Within HSE06, an interfacial N dangling bond backed by three Ga, with F added, in Al2O3/GaN(0001) (1.2 Å into the GaN from interface 2, the N face, (000-1), of GaN against Al2O3) (remark: one site in one model; the passivant doesn't stay bonded at the defect; the defect moves or rebonds away from this site; its depth differs with its charge) is found to have a net spin moment (charge state -1) of 1 μB, a length of the F atom's shortest bond, to Al (charge state -1) of 1.871 Å, an intrinsic atomic orbital (IAO) charge of the F atom (charge state -1) of -0.52 e and a largest Hirshfeld spin of one atom, on N (charge state -1) of 0.77 μB.